Calculated properties

Compound	Symmetry	Method	Remark	Result
Zr2ZnN	R-3m	r²SCAN	-	stiffness matrix element C<sub>11</sub> 278 GPa; stiffness matrix element C<sub>12</sub> 67.4 GPa; stiffness matrix element C<sub>13</sub> 85.8 GPa; stiffness matrix element C<sub>33</sub> 202 GPa; stiffness matrix element C<sub>44</sub> 75.1 GPa; stiffness matrix element C<sub>14</sub> 47.4 GPa
Cs<sub>2</sub>SnS<sub>4</sub>	No. 12	r2SCAN+rVV10	-	ΔH<sub>f</sub> -0.98 eV/atom
Ca<sub>3</sub>Fe<sub>2</sub>Sn<sub>7</sub>	No. 65	r²SCAN	-	density of states at the Fermi energy 0.53 per eV per atom
YRh<sub>8</sub>P<sub>2</sub>	No. 12	r²SCAN	metallic, and in good metals electrons carry most of the heat	K/G 2.49; compressional wave velocity 5.81 km s⁻¹; transverse sound velocity 2.97 km s⁻¹; v<sub>m</sub> 3.33 km s⁻¹; Θ<sub>D</sub> 404 K; κ<sub>min</sub> 1.1 W/mK
Ba<sub>3</sub>Pd<sub>8</sub>Pt	No. 166	r²SCAN	-	interband contribution to ε<sub>2</sub> at 3 eV 13; interband contribution to ε<sub>2</sub> at 5 eV 6.4
Sr<sub>2</sub>NiPd<sub>3</sub>Ga<sub>4</sub>	No. 115	r²SCAN	-	density of states at the Fermi energy 0.50 per eV per atom
Tl<sub>4</sub>Y<sub>3</sub>BiS<sub>8</sub>	No. 166	r2SCAN+rVV10	-	thallium 6s occupation number per atom 1.9; DOS-weighted average of E − E<sub>VBM</sub> over occupied Tl 6s states -4.57 eV; thallium 6p occupation number per atom 0.9; yttrium 4d occupation number per atom 1.7; bismuth 6s occupation number per atom 2.0; DOS-weighted average of E − E<sub>VBM</sub> over occupied Bi 6s states -10.20 eV
Cr2AsN	Pmmn	r²SCAN	-	plasma frequency ω<sub>p</sub> 1.14 eV; square root of the mean-square Fermi velocity 2.02 ×10⁵ m/s; resistivity–mean free path product (ρλ) 92.2 ×10⁻¹⁶ Ω m²; minimum plasma energy ħω_p 1.10 eV; plasma frequency along the direction where it is highest 1.22 eV; ρ<sub>0λ</sub> along the best axis 83.4 ×10⁻¹⁶ Ω m²